[HSE] unsaturated bond on Si coordinated by three O atoms close to where nitrided SiO2 meets the Si(110) surface, 6.1 Å from interface 1 on the amorphous SiO2 side (remark: one site in one model; shallow levels aren't counted): ground-state charge state in the p-type limit (EF at the Si VBM) = 1 e, equilibrium charge state at EF = EC in Si = 0.00 e
[TASK] an O vacancy near the interface of HfO2/SiO2 on Si(110), 0.9 Å into the amorphous HfO2 from interface 2, the first interface of SiO2 with HfO2, at a site bonded to 3 Hf (remark: one site in one model; shallow levels aren't counted; a lower structure may be missing): ground-state charge state in the p-type limit (EF at the Si VBM) = 2 e, equilibrium charge state at EF = EC in Si = 0.00 e
[TASK] interstitial H near the Si4O5N2/Si(001) interface, depth 0.9 Å in Si (interface 2), bonded to 1 N in charge state +1 and to 1 Si in charge state -1 (remark: one site in one model; shallow levels aren't counted; its depth differs with its charge): ground-state charge state in the p-type limit (EF at the Si VBM) = 1 e, equilibrium charge state at EF = EC in Si = -1 e
[TASK] an N vacancy near the interface of Si3N4 on Si(001), 4.3 Å into the amorphous Si3N4 from interface 2, at a site bonded to 3 Si (remark: one site in one model; shallow levels aren't counted): ground-state charge state in the p-type limit (EF at the Si VBM) = 1 e, equilibrium charge state at EF = EC in Si = 0.00 e